| crystal | symmetry | method | calculated energy band gap [eV] |
|---|---|---|---|
| tetragonal Cl | I4/mmm | r2SCAN meta-GGA | 0.0 |